Compound & Space group & System & Functional & Remark & Result \\
\hline
CaIrO3-type magnesium metagermanate & - & Pb on the Mg site, 1 in every 6 substituted & GGA-PBEsol & - & lattice constant a 2.876 Å; lattice constant b 9.644 Å; lattice constant c 7.095 Å; mean distance from the doped site to its 8 nearest neighbours 2.434 Å; change in volume per atom 7.233 % \\
magnesium tin antimonide MgSn₂Sb₂ & No. 36 & (100)-oriented surface, t_film = 4.7 Å & HSE & - & calculated smallest direct gap 0.733 eV \\
magnesium lanthanum copper phosphide MgLaCuP₂ & No. 156 & (112̄0)-oriented surface, t_film = 6.2 Å & GGA-PBEsol & - & calculated band gap 0.5 eV \\
HfTi3Bi2P2 & P3m1 & (11-20) surface, 9.2 Å film & GGA-PBEsol & - & surface energy 1.6 J/m² \\
WSnS3Te & Imm2 & (010) surface, 8.7 Å film & r²SCAN & - & surface energy 0.1 J/m² \\
PdAuIn2 & Fm-3m & (110) surface, 9.4 Å film & r²SCAN & - & calculated band gap 0.0 eV \\
Sc₄Au₂AgGa intermetallic & No. 166 & neutral missing Ag atom, 32-atom supercell & TM & - & density of states within about 0.4 eV of the Fermi level 0.901 states/eV per atom \\
(112̄0) lanthanum lutetium oxide surface & No. 156 & t_film = 3.7 Å & r²SCAN & - & mean distance to the nearest neighbour 2.151 Å; distance between the film's outermost nuclei 2.584 Å; shortest distance between two atoms 2.111 Å \\
ferroelectric lithium metatantalate & - & P on the O site, 1 in every 24 substituted & r2SCAN+D3(BJ)-ATM & - & net spin moment of the cell 1 μB; largest spin moment on one atom 0.421 μB \\
barium rhodium oxide BaRh₄O₈ & No. 166 & Se on the O site (site 1 of 2), 1 in every 16 substituted & r²SCAN & - & substitution energy 1.2 eV \\
Ta2W3Mo3 & Pmm2 & Ti substituting for Mo (next to 4 Mo, 2 Ta and 2 W), 1 in 12 & PET-MAD-S 1.6 (machine-learned potential) & - & substitution energy -0.4 eV \\
titanium vanadium antimonide Ti₁₀VSb₅ & No. 5 & neutral missing Ti atom (6-fold site), supercell size: 32 atoms, reference: pure elements & GGA-PBEsol & - & formation energy 1.4 eV \\
barium titanium hydride BaTiH₄ & No. 166 & - & r²SCAN & doubtful: the cell's symmetry or starting geometry may have kept it from a lower structure & density of states within about 0.4 eV of the Fermi level 0.452 states/eV per atom \\
barium gold germanide BaAuGe & No. 194 & Zn on the Au site, 1 in every 8 substituted & MACE-MPA-0 (machine-learned potential) & - & substitution energy 0.5 eV \\
D022 Pt₃V & - & Ni on the Pt site (site 1 of 2), 1 in every 24 substituted & r2SCAN+rVV10 & doubtful & density of states within about 0.4 eV of the Fermi level 0.838 states/eV per atom; spin polarisation near the Fermi level 39.24 %; net spin moment of the cell 7.468 μB; largest spin moment on one atom 1.417 μB \\
Ga6AlAs7 & Imm2 & - & r²SCAN & - & lattice constant a 4.011 Å; lattice constant b 28.05 Å; lattice constant c 5.667 Å \\
YAg₅ intermetallic & No. 216 & neutral missing Y atom, Ag-rich limit, 24-atom supercell & vdW-DF-cx & doubtful: it includes the strain energy of another functional's geometry & formation energy 2.3 eV \\
Sc₄PdAg₃ intermetallic & No. 123 & - & GGA-PBEsol & - & lowest optical phonon at the zone centre (negative if imaginary) 60.52 cm⁻¹ \\
vanadium niobium oxide VNbO₄ & No. 187 & neutral Nb-on-vanadium antisite, 24-atom supercell & rVV10 & - & mean outward shift of the defect site's first shell of neighbours 0.056 Å; largest shift of a host atom 0.056 Å \\
WPt₄Cu₃ intermetallic & No. 139 & (100)-oriented surface, t_film = 7.8 Å & GGA-PBEsol & - & work function 5.2 eV \\
Ir2In5 & - & (001) film, about 11 Å thick & HSE & - & calculated band gap 0.0 eV \\
FeAuZn intermetallic & No. 129 & Mo on the Fe site, 1 in every 8 substituted & AM05 & doubtful: it includes the strain energy of another functional's geometry & substitution energy 0.5 eV \\
Ti₇Co₃ intermetallic & No. 186 & - & r²SCAN & - & lattice constant a 8.196 Å; lattice constant c 5.219 Å \\
tin mercury selenide SnHg₃Se₄ & No. 121 & (100)-oriented surface, t_film = 9.4 Å & WC & - & surface energy 0.6 J/m² \\